Simulation summary

According to the study of adsorption in HSE06+D4 (starting from r²SCAN's structures), the (001) face of Sr2Pt7AlP3 (space group I-4m2, tetragonal) has an energy of adsorption of CO from the D4-corrected HSE06 hybrid functional of -1.66 eV.

At the DFT (r2SCAN) level, CaRh2Si2 (space group I4/mmm, tetragonal) shows a density of 6.04 g/cm³, a cohesive energy of the solid of 5.51 eV/atom and a density of states at the Fermi energy of 0.279 per eV per atom.

According to DFT (r2SCAN), the (100) face of Ag16Cu8PdO4(PO4)7 (space group P1, triclinic) (remark: perhaps lowered by a distortion) has a specific surface energy of 0.45 J m-2.

According to r²SCAN+U+rVV10, CuV4O11 (space group Cm, monoclinic) has a density of 4.09 g/cm³ and a decomposition energy (negative if stable) of 31 meV/atom.

At the hybrid DFT (HSE06) level, NaBaIrH6 (space group F-43m, cubic) shows a computed smallest direct gap of 4.59 eV.

At the r²SCAN, averaged at 300 K, over all directions level, In2AlN3 (space group Cmc2_1, orthorhombic) shows a direction-averaged hole mass of 1.81 m₀.

According to the study of a defect (r²SCAN+rVV10, against HSE06's band edges), an arsenic dopant on a sulfur site in SrSI (space group C2/m, monoclinic) has a defect formation energy at mid-gap under the most favorable growth conditions of 2.70 eV.

According to DD-r²SCANH with spin-orbit coupling, stannite-type CZGS has an Eg^dir − Eg (DD-r2SCANH) of 0.00 eV.

At the DFT (r2SCAN) level, K2ZnTe2 (space group Ibam, orthorhombic) shows a bulk modulus B0 of 19 GPa.

According to DFT (r2SCAN), a neutral N vacancy in Ca6Ag16N (space group Im-3m) (N-rich) has a ΔEf of 2.53 eV.

According to r²SCAN+rVV10, LiTiCoSi (space group F-43m, cubic) has a G of 118 GPa and an elastic modulus (E) of 286 GPa.

At the DFT (r2SCAN) level, NdScSb (space group I4/mmm, tetragonal) shows a G of 37 GPa and an elastic modulus (E) of 93 GPa.